At the hybrid DFT (HSE06) level, ordered Hg0.4Zn0.6S0.4Te0.6 [R3m] shows a formation energy of -0.50 eV per atom.
According to MACE-MPA-0 (machine-learned potential), CaScCu2Si2 [P-3m1] has a formation energy of -0.54 eV per atom.
At the PET-OMat-S (machine-learned potential) level, Y2RuPtZn [Imm2] shows a formation energy of -0.73 eV per atom.
According to DFT (PBEsol), CdLiNaO2 [C2/m] has a formation energy of -1.37 eV per atom.
According to SCAN, VMgKO4 [Cmcm] (remark: doubtful: it includes the strain energy of another functional's geometry) has a formation energy of -2.68 eV per atom.
At the AM05 level, ordered KMgSb0.5P0.5 [P4mm] (1 + 1 superlattice) shows a formation energy of -0.61 eV per atom.
At the hybrid DFT (HSE06) level, InAl4N4As [R3m] shows a formation energy of -0.70 eV per atom.
According to PET-OMat-S (machine-learned potential), Ti2Nb2CN [Pm] has a formation energy of -0.88 eV per atom.
According to DFT (r2SCAN), NbSc2B6 [P6/mmm] has a formation energy of -0.96 eV per atom.
According to DFT (LDA), ordered Bi2Se0.5Te2.5 [R-3m] has a formation energy of -0.23 eV per atom.
According to LAK, Sn3Pd2 [P-3m1] has a formation energy of -0.14 eV per atom.
At the hybrid DFT (HSE06) level, TaZr2TiN2 [Amm2] (remark: doubtful: it includes the strain energy of another functional's geometry) shows a formation energy of -1.25 eV per atom.